First-principles data

LiP in P21/c by DFT (PBE) -> formation energy from the elements -0.55 eV/atom
CaTcO3 in Pnma by r2SCAN meta-GGA -> formation energy from the elements -2.43 eV/atom
orthorhombic Rb4ZnBi2 in C2221, #20 by r2SCAN+rVV10 -> formation energy from the elements -0.47 eV/atom
CsCl-type LaHg in Pm-3m, #221 by DFT (PBE) -> formation energy from the elements -0.51 eV/atom